single oxygen vacancy with 2 extra H near the amorphous SiO₂/amorphous InGaZnO₄ heterointerface (model 2), 6.6 Å into the amorphous InGaZnO4 from interface 1
functional: HISS
remark: one site in one model; a nearby site is lower; a lower state of another sort isn't counted; a lower structure may be missing; the passivant doesn't stay bonded at the defect; includes a wider rearrangement of the stack; an unsure charge correction; not checked against measurements
passivation reaction energy (negative if exothermic) exchanging atoms with H2 molecules (Fermi level at mid-gap of amorphous InGaZnO4): -7.49 eV

near-interface N_O plus H in an a-HfO₂/a-InGa₃Zn₂O₈ stack, 6.4 Å into the amorphous InGa3Zn2O8 from interface 1
functional: HSE
remark: one site in one model; the passivant doesn't stay bonded at the defect; not checked against measurements
passivation reaction energy (negative if exothermic) exchanging atoms with H2 molecules (Fermi level at mid-gap of amorphous InGa3Zn2O8): -2.33 eV